r²SCAN+rVV10 run on RbErS2 (R-3m) finished: density = 5.00 g/cm³, energy above competing phases = -112 meV/atom